formula; symmetry; method; remark; ΔE_mix vs. P21/m BaPAs and P21/m CaPAs [meV/atom]
BaCaP2As2; P-1; HSE06; doubtful: it includes the strain energy of another functional's geometry; 38.83
BaCa3P4As4; Cm; BEEF-vdW; -; 28.14